{"compound": "CdSb2Br2", "space_group": "R-3m", "system": "start: r²SCAN", "method": "derived from G0W0 from r2SCAN", "calculated absolute deviation of the G₀W₀ quasiparticle gap from 0.95 eV [eV]": 0.47}